ScIr2Pb (Fm-3m, No. 225) by HSE -> computed band gap 0.00 eV
Ba2CaGeTe4 (P2/m, No. 10) by SevenNet-l3i5 (machine-learned potential) -> bulk elastic modulus 31 GPa
InGaPAs (Pm) by r²SCAN -> lowest zone-centre optic mode frequency (negative when imaginary) 50.49 1/cm
Hf2RuAl3 (R-3m) by PET-OMAD-S (machine-learned potential) -> bulk elastic modulus 134 GPa
CuRhS2 (R-3m, No. 166) by r²SCAN-L -> atomic volume 18.4 Å³ per atom
Ni3Zn3Ge (R-3m, No. 166) by HISS -> atomic volume 13.0 Å³ per atom
LiIr2Ge2 (I4/mmm, No. 139) by r²SCAN -> atomic volume 17.0 Å³ per atom
Pd2MgCu3 (P4/mmm) by r²SCAN+SOC -> formation energy from the elements -0.15 eV per atom
TeS2 (R-3m, No. 166), -1% equibiaxial strain in (0001) by vdW-DF3-opt2 -> lowest zone-centre optic mode frequency (negative when imaginary) 116.0 1/cm
LaRh2GeP (I4mm) by HSE -> atomic volume 17.3 Å³ per atom
ordered Mg0.75Hg0.25Te (P-43m, No. 215) by r²SCAN -> highest zone-center phonon frequency of the computed cell 266.0 1/cm, mixing energy relative to HgTe and MgTe in the F-43m structure 8.604 meV atom⁻¹
LiLu2TaO6 (P21/c) by r²SCAN -> lowest zone-centre optic mode frequency (negative when imaginary) 54.46 1/cm, average electronic part of the relative permittivity 4.158, polarization-averaged long-wavelength refractive index 2.039
Sc2HfLi (P4/mmm, No. 123) by MACE-MPA-0 (machine-learned potential) (remark: without LO-TO splitting) -> highest phonon wavenumber at q = 0 (without LO–TO splitting) 271 1/cm
wurtzite BeO (P63mc), -2% biaxial strain in the (10-10) plane by r²SCAN -> computed band gap 8.80 eV; vs observed: unstrained BeO (P63mc): band gap = 10.6 eV
SrZrO2S (P4mm, No. 99) by rSCAN -> average electron effective mass 0.52 mₑ
ordered AgGaS1.5Te0.5 (C2, No. 5), -1.5% equibiaxial strain in (001) by DD-RSH-CAM -> computed Eg (direct) 2.342 eV
MnO2 (Pnnm, No. 58), at 4.5 GPa by r²SCAN -> total magnetic moment per atom 1.00 μB/atom
ordered CuIn0.5Al0.5SeS (P1, No. 1) by r²SCAN+D3(BJ)-ATM -> atomic volume 21.1 Å³ per atom
Ba2ScO3Cl (P4/nmm, No. 129) by MACE-MPA-0 (machine-learned potential) -> formation energy from the elements -3.11 eV per atom
BaCdOSe (P63mc, No. 186) by MACE-MPA-0 (machine-learned potential) -> formation energy from the elements -1.71 eV per atom
BaCdSn (P63mc) by GGA-PBEsol -> D_calc 6.578 g cm⁻³, mean nearest-neighbor separation 3.133 Å, a 5.065 Å, average distance from the Ba site to its 14 nearest neighbors 3.688 Å
Ba2YO4 (I4/mmm, No. 139) by r²SCAN -> formation energy from the elements -2.90 eV per atom
ordered Ta0.5Nb0.5Co3Al2 (I4/mmm, No. 139), -2.25% equibiaxial strain in (001) by r²SCAN (remark: without LO-TO splitting) -> highest phonon wavenumber at q = 0 (without LO–TO splitting) 437 1/cm
SnSi7C8 (F-43m) by vdW-DF2 -> computed band gap 1.90 eV
CaMgLaGa (F-43m, No. 216) by PET-OMat-S (machine-learned potential) -> Voigt–Reuss–Hill shear modulus 20.51 GPa, Young's modulus (Voigt–Reuss–Hill average) 51.63 GPa, elastic tensor component C11 50.29 GPa, elastic tensor component C12 28.31 GPa, elastic tensor component C44 31.12 GPa, Hill-averaged Poisson ratio 0.259
Sr2NiCu (R3m, No. 160) by r²SCAN -> phonon-induced electrical resistivity parallel to the basal plane at 300 K 10.52 uOhm cm, c-axis electron-phonon resistivity at 300 K 13.95 uOhm cm, electron-phonon coupling constant λ 0.166, 300 K electron mean free path 15.61 nm
Na2MnSnI6 (R3, No. 146) by GGA-PBEsol -> direction-averaged hole mass mh (harmonic mean) 0.515 mₑ, Voigt–Reuss–Hill shear modulus 7.89 GPa, Young's modulus (Voigt–Reuss–Hill average) 20.99 GPa, elastic tensor component C11 29.57 GPa, elastic tensor component C12 14.50 GPa, elastic tensor component C13 16.83 GPa
orthorhombic MoB, under biaxial strain of +3.6% in the (100) plane, other dimensions fixed by HSEsol (remark: without LO-TO splitting) -> highest phonon wavenumber at q = 0 (without LO–TO splitting) 611 1/cm
V3Cu2 (I4/mmm, No. 139), at 3 GPa by LDA -> atomic volume 11.8 Å³ per atom
B2AsP (P3m1), 2 + 2 superlattice by GGA-PBEsol -> atomic volume 12.6 Å³ per atom
Na3BiS4 (I-42m) by mBEEF (remark: doubtful: it includes the strain energy of another functional's geometry) -> formation energy from the elements -0.78 eV per atom
Mg2V2O7 (C2/m, No. 12), -1% equibiaxial strain in (100) by GGA-PBEsol (remark: without LO-TO splitting) -> highest phonon wavenumber at q = 0 (without LO–TO splitting) 920 1/cm